Calculated properties

compound  case  method  cell angle beta [degrees]  crystal volume per cation-sublattice site [Å^3]
m-phase Hf0.5Zr0.5O2 (P21/c) containing yttrium at 6.25% and tungsten at 3.12% of all cations  unstressed, disorder represented by a single Zr15Hf14Y2WO64 quasirandom cell  r2SCAN+rVV10  99.1  34.87
m-phase Hf0.5Zr0.5O2 (P21/c) containing gallium at 3.12% and phosphorus at 3.12% of all cations  unstressed, disorder represented by a single Hf15Zr15GaPO64 quasirandom cell  r2SCAN+rVV10  99.6  34.74
m-phase ZrO2 (P21/c) containing silicon at 3.12% and cerium at 3.12% of all cations  unstressed, disorder represented by a single Zr30SiCeO64 quasirandom cell  r2SCAN+rVV10  99.7  35.41
m-phase ZrO2 (P21/c) containing silicon at 3.12% and tin at 3.12% of all cations  unstressed, disorder represented by a single Zr30SiSnO64 quasirandom cell  r2SCAN+rVV10  99.6  35.17
m-phase Hf0.5Zr0.5O2 (P21/c) containing aluminum at 3.12% and phosphorus at 3.12% of all cations  unstressed, disorder represented by a single Hf15Zr15AlPO64 quasirandom cell  r2SCAN+rVV10  99.5  34.65